Computed values

1. tetragonal SrTiO3 (I4/mcm), Na on Sr's site next to Na on Sr's site, charge -1, spin 1/2, about C1 symmetry, nucleus: Ti with 6 O at 1.84 to 2.09 Å, 2.07 Å from the atom with the most spin, mean of 2 alike: PBEsol on HSE06 geometries (remark: this charge is never the stable one; some of the distortion may be the host's own) isotropic ⁴⁷Ti hyperfine coupling a 1.95 MHz, axial ⁴⁷Ti hyperfine coupling b (A∥ = a + 2b) -0.09 MHz, quadrupole coupling eQVzz/h of ⁴⁷Ti -7.55 MHz, net spin on the atom (in its Voronoi cell) -0.019 electrons
2. rutile TiO2 (P42/mnm), Ag on Ti's site, charge -2, spin 1/2, about C2h symmetry, nucleus: Ti with 6 O at 1.85 to 2.00 Å, 3.58 Å from the atom with the most spin, mean of 4 alike: PBEsol on HSE06 geometries (remark: hardly checked against measurements for such a metal) isotropic ⁴⁷Ti hyperfine coupling a 0.44 MHz, axial ⁴⁷Ti hyperfine coupling b (A∥ = a + 2b) -0.23 MHz